First-principles data

1. a-HfO<sub>2</sub> with a surface OH coverage of 6.7 per nm², reaction O-H* + HfCl4 → O-HfCl3* + HCl at a full inhibitor layer of 1,2-ethanedithiol (bound by ethanedithiol + OH* → C2H5S2* + H2O; 3.3 per nm²), 1.19 nm² surface unit cell, gas-phase pressure of 10 Pa: transition-state theory on HSE06-D3(BJ)//r²SCAN+rVV10 (remark: not checked against measurements; an unconfirmed saddle; one patch of a glass that a learned potential made; with estimated vibrations) log10 of the rate constant of the reaction from the adsorbed state in s⁻¹ (250 °C) 2.2
2. bare (100) face of TiN, reaction 4 PC8H18O3* → P2C16H34O5* + PC8H19O3* + PC8H17O3* + H2O* at a full inhibitor layer of octylphosphonic acid (bound by OctPO3H2 → PC8H18O3* + ½ H2; 5.0 per nm²), surface cell area 1.78 nm²: transition-state theory on r²SCAN+rVV10 (remark: this method missed its lab check on layers' densities and losses; a higher saddle may lie on the way; other bonds change too; the saddle may be that of another motion; with estimated vibrations) Arrhenius activation energy of the forward reaction (250 °C) 2.08 eV, log10 of the prefactor of the forward reaction in s⁻¹ (250 °C) 13.4, log10 of the rate constant of the forward reaction in s⁻¹ (250 °C) -6.6, log10 of the forward rate per site in s⁻¹, ignoring the reverse reaction (250 °C) -6.6